Computed values

β-Si3N4(0001) with 6.0 NH2 and 6.0 NH per nm², Sb atom (in C4H10O2Sb; bonded to 2 O, and to N of the surface) of the adsorbed product of the step N-H* + Sb(OEt)3 → N-Sb(OEt)2* + EtOH, coverage 0.67 per nm² | PBEsol ΔSCF on r²SCAN+rVV10 geometries (remark: not checked against measurements; the product may have lower forms; less sure, as electrons probably drifted into a level that the hole pulls down) | core-level Sb 3d5/2 binding-energy shift (relative to Sb bonded to 3 O in gaseous Sb(OEt)3): -1.84 eV